Formula; Symmetry; Case; Method; Remark; Result
Zn₄MgS₄Te; I4̄m2; in the MgCd₄S₄Te lattice; r2SCAN; -; mean electron mass 0.15 m_e
Pt₄TaS₇Se₃; P3m1; strained +6.75% in shear between [11̄00] and [0001]; r2SCAN+D3(BJ); -; "density of states within about 0.4 eV of the Fermi level 0.188 states/eV per atom; energy relative to the unstrained cell 1.656 meV/atom; shear stress -0.111 GPa"
PbMgKCs; Ama2; -; PET-OMAD-S (machine-learned potential); -; energy of formation -0.14 eV/atom
ZnNi₂Mn; R3̄m; -; r2SCAN; not the ground state; volume 11.9 Å³/atom